Simulation summary

Crystal  Symmetry  Case  Functional  Remark  Result
sodium chromium fluoride (Na2CrF4)  P21/c  (010) surface, 9.4 Å thick film  SCAN+rVV10  -  largest spin moment on one atom 3.720 μB
InSb2Se  R3m  sheet, 1 layer  DFT-LDA  doubtful: it includes the strain energy of another functional's geometry  energy of formation -0.07 eV per atom
ScPdIn2  Cmcm  (001) surface, 7.3 Å film  HSE06 hybrid DFT  -  density of states within about 0.2 eV of the Fermi level 0.463 states/eV per atom
sodium thallium bromide (Na3Tl2Br5)  C2/m  neutral Br vacancy (6-fold site), 30-site supercell  r²SCANh  -  calculated widest gap near the Fermi level 2.621 eV; calculated gap between filled and empty levels 0.736 eV; net spin moment of the cell 1 μB; largest spin moment on one atom 0.132 μB
CdSe3Te4Zn6  R3m  neutral Te vacancy (site 4 of 4), 42-atom cell, μ_i = μ_i(pure element)  r²SCAN+SOC  doubtful: it includes the strain energy of another functional's geometry  defect formation energy 3.42 eV
Sr2Pt4Zn3Al  P-4m2  -  HSE06 hybrid DFT  -  density of states within about 0.4 eV of the Fermi level 0.270 states/eV per atom; shear modulus (Hill average) 30.35 GPa; Young's modulus (Hill average) 82.39 GPa; elastic constant C11 138.3 GPa; elastic constant C12 58.17 GPa; elastic constant C13 84.33 GPa
lanthanum silver oxide (La2Ag2O5)  C2/m  -  HSE06 hybrid DFT  doubtful: it includes the strain energy of another functional's geometry  energy of formation -1.88 eV per atom
beta-ditantalum nitride  -  substitutional Mo on the Ta site, on 1 of 18 sublattice sites  HSE06 hybrid DFT  -  substitution energy 1.16 eV